Computed values

Ti4RhCu in Cmmm; optB86b-vdW (remark: doubtful: it includes the strain energy of another functional's geometry); E_form: -0.36 eV/atom
CsPSSe₂ in Immm; PET-OMAD-S (machine-learned potential); E_form: -0.60 eV/atom
TaTi₂SiC₄ in P3m1, -2.4% strain applied along the [0001] axis; r2SCAN meta-GGA; lowest q = 0 optical phonon frequency ν_opt (minus sign if imaginary): 85.99 cm^-1
Al₂S₂Te in I4₁md, keeping the Ga₂S₂Te lattice; HSE06 hybrid DFT; calculated minimum vertical band gap: 3.731 eV